Calculated properties

The ligand transfer F* + TiCl4 → Cl* + TiFCl3, which hands Cl to a top Al atom (originally bonded to 3 O and 3 F) on F-terminated α-Al₂O₃(0001) (15.3 F/nm²) (A = 1.37 nm² per surface cell) was studied in rev-vdW-DF2//r2SCAN+rVV10 (remark: not checked against measurements; a surface atom is also pulled from its site), where its energy of the adsorbed product state with respect to the separated reactants equals 1.40 eV.

The reaction Ru(EtCp)(dmpd) → Ru(dmpd)* + EtCp* (Ru(EtCp)(dmpd) = (2,4-dimethylpentadienyl)(ethylcyclopentadienyl)ruthenium) on bare W(110) surface (slab cell with a surface area of 1.13 nm²) was studied in r2SCAN+rVV10 (remark: not checked against measurements), where its reaction energy from the separated reactants to the adsorbed products, with the surface annealed equals -5.02 eV.

Within rev-vdW-DF2, loss of a C atom from CNH₂* to the Al-terminated RuAl(100) surface, leaving NH₂* + C* (remark: not checked against measurements) is found to have a reaction energy with each species adsorbed separately of -0.78 eV.

Within RPBE//rev-vdW-DF2, CH₃OH* → CH₂OH* + H* on Mo(321) (remark: not checked against measurements) is found to have a reaction energy with each species adsorbed separately of -0.54 eV.

Within r2SCAN+rVV10//rev-vdW-DF2, the reaction Si2H6* → 2 SiH3* on Si-terminated tetragonal WSi2(112) (remark: not checked against measurements) is found to have a reaction energy with each species adsorbed separately of -1.55 eV.

CCHCH₂CHC* → CCHCHCHC* + H* on Ir(111) was studied in optB88-vdW//rev-vdW-DF2 (remark: not checked against measurements), where its reaction energy with each species adsorbed separately equals 0.09 eV.

Within HSE06-D3(BJ)//r2SCAN+rVV10, the reaction [C4H9O3P]H* + Ru(EtCp)2 → [C4H9O3P]Ru(EtCp)* + EtCpH (Ru(EtCp)2 = bis(ethylcyclopentadienyl)ruthenium) at a full inhibitor layer of butylphosphonic acid (bound by BuPO3H2 + H* → PC4H10O3* + H2; 5.1 per nm²), less one molecule per cell, on Si(100)-(2×1) with two H per dimer, one on each dimer atom (slab cell with a surface area of 1.18 nm²) (remark: not checked against measurements) is found to have a reaction energy from the separated reactants to the adsorbed products of 2.12 eV and an energy of the separated products relative to the separated reactants of 3.04 eV.

Within rev-vdW-DF2, CH₃N(C)CH₂CNCH₃* → CH₃N(C)CH₂CNCH₂* + H* on Ni(111) (remark: not checked against measurements) is found to have a reaction energy with each species adsorbed separately of 0.43 eV.